According to r2SCAN+rVV10, the P-4m2 AlGaAs2(001) [zincblende (100)]/I-42d ZnSnSb2(100) interface has an ideal work of separation of 0.62 J/m2, a smallest cross-interface atomic separation of 2.38 Å and an interface dipole potential step ΔV of -0.20 eV.
According to r2SCAN+rVV10, the Fd-3m LaRu2(110)/Fd-3m LiGa(110) interface has an ideal work of separation of 2.61 J/m2, a smallest cross-interface atomic separation of 2.40 Å and a work function of the film minus that of the substrate of 0.29 eV.